- NbVO₄ in I4₁md, (110) surface plane, 4.7 Å film: DFT-r2SCAN CBM depth below vacuum 4.86 eV
- PbSnSSe in R3m, (11-20) surface, 4.2 Å film: PBE0@PBE CBM depth below vacuum 2.88 eV
- GeSb₂STe₃ in R3m, ultrathin sheet, 1 layer: DFT (LDA) (remark: doubtful) CBM depth below vacuum 4.22 eV
- bulk Janus 3R-MoSSe, ultrathin sheet, 2 layers: DFT (LDA) (remark: doubtful) CBM depth below vacuum 3.66 eV